According to r²SCAN, Y10Pt5Sb in P4/nbm has a theoretical density of 8.26 g/cc, an E_compound − E_competing phases of 34 meV per atom, a cohesive energy E_c of 5.57 eV atom⁻¹ and a density of states at the Fermi level of 0.88 per eV per atom.
At the r²SCAN+rVV10 level, Tl2Pb2Se3 in R-3m shows a theoretical density of 8.39 g/cc and a cohesive energy E_c of 3.28 eV atom⁻¹.
According to r²SCAN, D022 Ni3V in I4/mmm, #139 has a theoretical density of 8.68 g/cc, an E_compound − E_competing phases of -47 meV per atom, a cohesive energy E_c of 4.88 eV atom⁻¹ and a density of states at the Fermi level of 0.55 per eV per atom.
At the r²SCAN level, Ti3Co4Cu intermetallic in R-3m, #166 shows a theoretical density of 7.35 g/cc, an E_compound − E_competing phases of 29 meV per atom, a cohesive energy E_c of 4.88 eV atom⁻¹ and a density of states at the Fermi level of 0.43 per eV per atom.
According to r²SCAN, Co15IrPt56 intermetallic in Cm, #8 has a theoretical density of 18.95 g/cc, an E_compound − E_competing phases of 21 meV per atom, a cohesive energy E_c of 5.60 eV atom⁻¹ and a density of states at the Fermi level of 0.90 per eV per atom.
In experiments on Na2Nb4O11 (C2/c), the density is 4.75 g/cm³ (directly measured density). According to r²SCAN, Na2Nb4O11 (sodium niobium oxide) in R-3c, #167 has a theoretical density of 4.81 g/cc, an E_compound − E_competing phases of 8 meV per atom and a cohesive energy E_c of 6.29 eV atom⁻¹.
Measurements on Dy2O3 (Ia-3) find a density of 8.16 g/cm³. According to r²SCAN, monoclinic Dy2O3 in C2/m has a theoretical density of 9.06 g/cc and an E_compound − E_competing phases of 27 meV per atom.
According to r²SCAN, Sc4Hf8Ta4C15 in P2/m has a theoretical density of 10.75 g/cc, an E_compound − E_competing phases of 13 meV per atom, a cohesive energy E_c of 7.81 eV atom⁻¹ and a density of states at the Fermi level of 0.19 per eV per atom.
According to r²SCAN, Ta2Rb3As4O12I in R-3, #148 has a theoretical density of 4.81 g/cc, an E_compound − E_competing phases of 50 meV per atom and a cohesive energy E_c of 4.96 eV atom⁻¹.
At the r²SCAN+rVV10 level, AlV2Se4 (aluminum vanadium selenide) in Fd-3m, #227 shows a theoretical density of 5.00 g/cc, an E_compound − E_competing phases of 36 meV per atom, a cohesive energy E_c of 4.49 eV atom⁻¹ and a density of states at the Fermi level of 0.74 per eV per atom.
At the r²SCAN+rVV10 level, WAg3AsSe3 in R3m, #160 shows a theoretical density of 6.10 g/cc and a cohesive energy E_c of 3.68 eV atom⁻¹.
According to r²SCAN, LiNb7O12 (lithium niobium oxide) in P21/c, #14 has a theoretical density of 5.58 g/cc, an E_compound − E_competing phases of 63 meV per atom and a cohesive energy E_c of 6.62 eV atom⁻¹.
At the r²SCAN+rVV10 level, YAlI6 in P-1 shows a theoretical density of 4.40 g/cc, an E_compound − E_competing phases of 27 meV per atom and a cohesive energy E_c of 3.25 eV atom⁻¹.
At the r²SCAN level, Cs6K6Ge8Ta6Si4O45 in P3, #143 shows a theoretical density of 4.90 g/cc, an E_compound − E_competing phases of 49 meV per atom and a cohesive energy E_c of 5.59 eV atom⁻¹.
At the r²SCAN level, CsScO2 (cesium scandium oxide) in Pna21, #33 shows a theoretical density of 4.14 g/cc, an E_compound − E_competing phases of -20 meV per atom and a cohesive energy E_c of 5.52 eV atom⁻¹.
According to r²SCAN+U, Cu2Ti5O11 (copper titanium oxide) in P-1, #2 has a theoretical density of 3.87 g/cc and an E_compound − E_competing phases of 69 meV per atom.